baghdadite (Ca3ZrSi2O9); r2SCAN; energy separation between the two highest valence bands: 0.00 eV
Rb3NiF7 [P4/mbm, tetragonal]; r2SCAN+U; energy separation between the two highest valence bands: 0.00 eV
ZnWO3F2 [Cmcm, orthorhombic]; r2SCAN; energy separation between the two highest valence bands: 0.00 eV
In3(PO4)2 [I-43d, cubic]; r2SCAN; energy separation between the two highest valence bands: 0.00 eV